Within r²SCAN+U, the (100) surface of CaMoSiO5 in C2/c (ending in O over O and CaMoSiO) is found to have a tensile surface stress averaged over directions of 2.5 N/m.

the L21 ScNi2Ga(111) surface (outermost layer half a plane of Sc, subsurface Ni) was studied in r2SCAN, where its tensile surface stress averaged over directions equals 4.7 N/m.

the Ho3GaS6(110) surface in Cmc21 (outermost layer S, subsurface Ho) was studied in r2SCAN (remark: 4f levels left out), where its tensile surface stress averaged over directions equals 0.6 N/m.

the Ba3In4Sn4(100) surface in Immm (outermost layer Ba3In4Sn4, subsurface Ba3In4Sn4) was studied in r2SCAN, where its tensile surface stress averaged over directions equals -0.1 N/m.

the delta-Ni5Ga3(221) surface (outermost layer NiGa, subsurface Ni3Ga) was studied in r2SCAN, where its tensile surface stress averaged over directions equals 3.7 N/m.

Within r2SCAN, the La2RuRh3P4(112) surface in P-4m2 (outermost layer Rh, subsurface P) is found to have a tensile surface stress averaged over directions of 2.0 N/m.

the C5H4N2O5Pb(001) surface in P21/c (outermost layer H (out of PbH2O), subsurface H (out of PbH2O), O (out of CO2N), H (out of CHON), CON (out of CHON), C3O, CON (out of CO2N), H, PbHO (out of PbH2O), PbHO (out of PbH2O) and H) was studied in r²SCAN+rVV10, where its tensile surface stress averaged over directions equals 0.3 N/m.

the Y3MgZn4(01-18) surface in R-3m (outermost layer Y, subsurface YMgZn4) was studied in r2SCAN, where its tensile surface stress averaged over directions equals 1.2 N/m.